When the neutral H interstitial (H_i) in rhombohedral cadmium zinc sulfide CdZn5S6 (R3) (24-atom cell, from the pure elements) is calculated with r²SCAN, the defect formation energy is 2.26 eV.

When orthorhombic SnPbCd8Se2Te8 (Cmmm) is calculated with GGA-PBEsol, the density is 7.385 g/cm³, the mean distance to the nearest neighbour is 2.957 Å, the lattice constant a is 5.996 Å, the lattice constant b is 30.09 Å, the lattice constant c is 5.991 Å and the mean distance from Sn to its 6 nearest neighbours is 3.009 Å.

We ran N12 on the (001) facet of orthorhombic Hf2IrPd intermetallic (Cmcm) (8.6 Å film) and found that its work function is 3.80 eV.

We ran HSE on cubic ordered Ba0.25Ca0.75O (Pm-3m) and found that its energy of formation is -2.71 eV per atom.

When the (11-20) facet of rhombohedral La2SbSe (R-3m) (11.1 Å film) is calculated with LDA, the density of states within about 0.2 eV of the Fermi level is 0.558 states/eV per atom.

When the (110) facet of tetragonal Pt3CuAl2 intermetallic (P4/mmm) (8.0 Å film) is calculated with HSE12s+SOC (remark: doubtful: it includes the strain energy of another functional's geometry), the surface energy is 1.64 J/m².

When substitutional In on the Pd site (In_Pd) (13-fold site) in tetragonal Pd6CuSn2 intermetallic (P42/mnm) (1 in 24) is calculated with GGA-PBEsol, the density of states within about 0.4 eV of the Fermi level is 0.413 states/eV per atom.

We ran r²SCAN on Cu substituting for Ir (next to 4 Ir and 4 Ni) in La2Ir5Ni5 (Pmmm) (1 in 10) and found that its substitution energy is 0.64 eV.

When a neutral O interstitial in Ba6Os2N6O (R-3) (30-atom cell) is calculated with r²SCAN, the largest shift of a host atom is 0.148 Å.

When triclinic zinc silver selenide Zn8AgSe9 (P1) (close pair) is calculated with GGA-PBEsol, the interaction energy of the pair (negative for attraction) is -0.194 eV.

We ran r²SCAN on tetragonal ordered Ti2Ge0.5Si0.5 (P4/mcc) and found that its lattice constant a is 6.158 Å, its lattice constant c is 4.996 Å, its density is 5.123 g/cm³, its mean distance to the nearest neighbour is 2.585 Å and its shortest distance between two atoms is 2.498 Å.

We ran GGA-PBEsol on substitutional Mo on the La site (Mo_La) in fergusonite lanthanum niobate (C2/c) (1 in 4) and found that its net spin moment of the cell is 3 μB.